The reaction hexyne → C6H10(HO)* (in which the surface's Si-O bond parts, with what it took from the surface in brackets; hexyne = 3-hexyne) on a-SiO$_2$ with a surface OH coverage of 4.1 per nm² (1.45 nm² supercell) was studied in r2SCAN+rVV10 (remark: this method missed its lab check on barriers; one patch of a glass that a learned potential made; the slab has a lower form), where its transition-state energy relative to the adsorbed state equals 2.08 eV and its TS energy relative to separated reactants equals 1.21 eV.